CaGa2SiN4 (I-42m), neutral Si vacancy, 32-atom cell; DFT (PBEsol) (remark: doubtful: the moment doesn't fit the electron count, so bands are partly filled on this k-mesh); net spin magnetisation per cell 3.164 Bohr magnetons; largest on-site spin moment 0.526 Bohr magnetons
monoclinic Pd5 Se1 (C2/m, No. 12), (100) surface plane, 7.7-Å-thick slab; DFT (LDA); E$_{vac}$ − E$_F$ 5.1 eV